Calculated properties

We ran DD-r²SCANH on Ir_Cu in 2H-ScCuO2 (P6_3/mmc) (1-in-8 replacement) and found that its calculated energy of the lowest unoccupied state relative to the highest occupied state is 2.129 eV and its total magnetic moment per cell is 2 μB. We ran BLYP on C_N (next to 2 Al, 1 Ga and 1 In) in ordered In0.2Ga0.2Al0.6N (Cm) (1-in-15 replacement) and found that its total magnetic moment per cell is 0.999 μB and its largest atomic spin magnetic moment is 0.252 μB.